{"formula": "ZnSe", "case": "pair made of a Se vacancy and a Se vacancy (V_Se–V_Se), charge +2, atom: Se with 4 Zn at 2.38 to 2.53 Å, 4.0 Å from the defect", "xc": "HSE06 ΔSCF on r2SCAN geometries", "remark": "such values missed their lab check, which had only other elements", "Se 3d binding energy shift with respect to the pristine bulk [eV]": 0.93}